Computed values

reaction AlHCl2(g) + e⁻ → AlCl2⁺(g) + H(g) + 2e⁻
functional: B2GP-PLYP-D3(BJ)//ωB97X-D3(BJ)
remark: not checked against measurements
thermochemical threshold Eth(0 K): 11.29 eV

the gas-phase dissociative electron attachment e⁻ + GaCl3(CO) → GaCl2(CO)⁻ (as loosely held pieces) + Cl
functional: B2GP-PLYP-D3(BJ)//ωB97X-D3(BJ)
remark: not checked against measurements
thermochemical threshold Eth(0 K): 1.30 eV

the gas-phase dissociative ionization e⁻ + OsO3F → OsO3 + F⁺ + 2 e⁻
functional: CCSD(T)//ωB97X-D3(BJ)
remark: not checked against measurements; some of this molecule's thresholds have a large triples correction
thermochemical threshold Eth(0 K): 19.86 eV

electron-impact ion-pair formation from gas-phase SiOCl giving SiO⁺ and Cl⁻
functional: PBE0-D3(BJ)//ωB97X-D3(BJ)
remark: not checked against measurements
thermochemical threshold Eth(0 K): 9.96 eV

gas-phase ion-pair formation e⁻ + Ga(CH2Ph)Cl2 → Ga(CH2Ph)Cl⁺ + Cl⁻ + e⁻
functional: PBE0-D3(BJ)//ωB97X-D3(BJ)
remark: not checked against measurements
thermochemical threshold Eth(0 K): 7.46 eV

electron-attachment-induced cleavage of vapor-phase WClBr into neutral WBr and the atomic chlorine anion
functional: r2SCAN-D4//ωB97X-D3(BJ)
remark: not checked against measurements; a ground state's spin is unsure
thermochemical threshold Eth(0 K): 0.98 eV

gas-phase dissociative ionization e⁻ + Ti(MeCp)F3 → TiF3⁺ + MeCp + 2 e⁻
functional: B2GP-PLYP-D3(BJ)//ωB97X-D3(BJ)
remark: not checked against measurements
thermochemical threshold Eth(0 K): 12.66 eV

CO⁺ + W(CO)3(NH3) + 2e⁻ fragmentation channel of gas-phase W(CO)4(NH3) under electron impact
functional: B2GP-PLYP-D3(BJ)//ωB97X-D3(BJ)
remark: not checked against measurements
thermochemical threshold Eth(0 K): 15.94 eV

gas-phase ion-pair formation e⁻ + Ru(CO)3(NCMe) → Ru(CO)3⁻ + MeCN⁺ + e⁻, NCMe: acetonitrile
functional: ωB97M-V//ωB97X-D3(BJ)
remark: not checked against measurements
thermochemical threshold Eth(0 K): 11.63 eV

gas-phase dissociative electron attachment e⁻ + SiF3(Me-amd) → SiF3 + Me-amd⁻, Me-amd: N,N'-dimethylacetamidinato
functional: r2SCAN-D4//ωB97X-D3(BJ)
remark: not checked against measurements
thermochemical threshold Eth(0 K): 2.84 eV

electron-impact ion-pair formation from gas-phase BHI2 giving BHI⁺ and I⁻
functional: ωB97M-V//ωB97X-D3(BJ)
remark: not checked against measurements
thermochemical threshold Eth(0 K): 7.81 eV

gas-phase dissociative ionization e⁻ + TaEt → Ta⁺ + C2H5 + 2 e⁻
functional: ωB97M-V//ωB97X-D3(BJ)
remark: not checked against measurements; an atom's spin-orbit lowering may be too small
thermochemical threshold Eth(0 K): 9.97 eV

dissociative electron ionisation of an isolated SO2Cl molecule giving neutral SOCl, O⁺ and 2 outgoing electrons
functional: r2SCAN-D4//ωB97X-D3(BJ)
remark: not checked against measurements
thermochemical threshold Eth(0 K): 17.53 eV

dissociative electron ionisation of an isolated SbHCl2 molecule giving neutral SbHCl, Cl⁺ and 2 outgoing electrons
functional: CCSD(T)//ωB97X-D3(BJ)
remark: not checked against measurements
thermochemical threshold Eth(0 K): 16.17 eV

gas-phase dissociative electron attachment e⁻ + Ni(dmap) → Ni⁻ + dmap, dmap: 1-dimethylamino-2-propoxo
functional: ωB97M-V//ωB97X-D3(BJ)
remark: not checked against measurements; the double hybrid and the other functionals disagree
thermochemical threshold Eth(0 K): 2.69 eV

gas-phase dissociative electron attachment e⁻ + MoMe2 → MoMe + CH3⁻
functional: B2GP-PLYP-D3(BJ)//ωB97X-D3(BJ)
remark: not checked against measurements
thermochemical threshold Eth(0 K): 2.37 eV

gas-phase dissociative electron attachment e⁻ + HfMeF → HfMe + F⁻
functional: CCSD(T)//ωB97X-D3(BJ)
remark: not checked against measurements; the spin-orbit correction may lower a closed shell slightly too much
thermochemical threshold Eth(0 K): 3.56 eV

InBr3⁻ + InBr3 product channel of electron attachment to [InBr3]2 in the gas phase
functional: B2GP-PLYP-D3(BJ)//ωB97X-D3(BJ)
remark: not checked against measurements
thermochemical threshold Eth(0 K): -1.08 eV

gas-phase ion-pair formation e⁻ + GeHMe → GeMe⁺ + H⁻ + e⁻
functional: r2SCAN-D4//ωB97X-D3(BJ)
remark: not checked against measurements
thermochemical threshold Eth(0 K): 9.27 eV

gas-phase dissociative electron attachment e⁻ + SeMe(SMe) → SeMe + SMe⁻
functional: B2GP-PLYP-D3(BJ)//ωB97X-D3(BJ)
remark: not checked against measurements
thermochemical threshold Eth(0 K): 0.61 eV

gas-phase H⁺ formation via e⁻ + HF → F + H⁺ + 2e⁻
functional: CCSD(T)//ωB97X-D3(BJ)
remark: not checked against measurements
thermochemical threshold Eth(0 K): 19.40 eV

gas-phase ion-pair formation e⁻ + Sn(O)Me2 → SnMe2⁺ + O⁻ + e⁻
functional: r2SCAN-D4//ωB97X-D3(BJ)
remark: not checked against measurements
thermochemical threshold Eth(0 K): 9.86 eV

electron-attachment-induced cleavage of vapor-phase ZrClBr2 into neutral ZrBr2 and the atomic chlorine anion
functional: PBE0-D3(BJ)//ωB97X-D3(BJ)
remark: not checked against measurements
thermochemical threshold Eth(0 K): 1.67 eV

gas-phase ion-pair formation e⁻ + Ru(cod)(CO)2 → Ru(cod)(CO)⁻ + CO⁺ + e⁻, cod: 1,5-cyclooctadiene
functional: r2SCAN-D4//ωB97X-D3(BJ)
remark: not checked against measurements
thermochemical threshold Eth(0 K): 14.91 eV

the gas-phase dissociative ionization e⁻ + RuF2(CO)2 → RuF2(CO) + CO⁺ + 2 e⁻
functional: ωB97M-V//ωB97X-D3(BJ)
remark: not checked against measurements; a ground state's spin is unsure
thermochemical threshold Eth(0 K): 15.30 eV

the gas-phase dissociative electron attachment e⁻ + HfCl2(NH2) → HfCl2⁻ + NH2
functional: ωB97M-V//ωB97X-D3(BJ)
remark: not checked against measurements
thermochemical threshold Eth(0 K): 3.17 eV

electron-induced heterolytic cleavage of gas-phase TeF into the Te cation and the F anion
functional: CCSD(T)//ωB97X-D3(BJ)
remark: not checked against measurements
thermochemical threshold Eth(0 K): 8.99 eV

dissociative electron ionisation of an isolated ReOBr molecule giving neutral ReO, Br⁺ and 2 outgoing electrons
functional: PBE0-D3(BJ)//ωB97X-D3(BJ)
remark: not checked against measurements; a ground state's spin is unsure; lacks the spin-orbit correction
thermochemical threshold Eth(0 K): 16.00 eV

gas-phase O⁺ formation via e⁻ + VO → V + O⁺ + 2e⁻
functional: ωB97M-V//ωB97X-D3(BJ)
remark: not checked against measurements; a ground state's spin is unsure
thermochemical threshold Eth(0 K): 19.84 eV

gas-phase ion-pair formation e⁻ + CF3OCF=CF2 → CF3O⁻ + C2F3⁺ + e⁻, parent molecule: perfluoro(methyl vinyl ether)
functional: CCSD(T)//ωB97X-D3(BJ)
remark: not checked against measurements; a ground state's spin is unsure
thermochemical threshold Eth(0 K): 10.43 eV

the gas-phase ion-pair formation e⁻ + AlH(SiH3) → Al(SiH3)⁺ + H⁻ + e⁻
functional: CCSD(T)//ωB97X-D3(BJ)
remark: not checked against measurements
thermochemical threshold Eth(0 K): 8.87 eV

gas-phase dissociative ionization e⁻ + MoCl3(NCMe)2 → MoCl3(NCMe)⁺ + MeCN + 2 e⁻, NCMe: acetonitrile
functional: r2SCAN-D4//ωB97X-D3(BJ)
remark: not checked against measurements
thermochemical threshold Eth(0 K): 7.82 eV